According to r2SCAN, Gd2O3 (C2/m) has a minimum optical phonon frequency at q = 0 of 27 cm-1.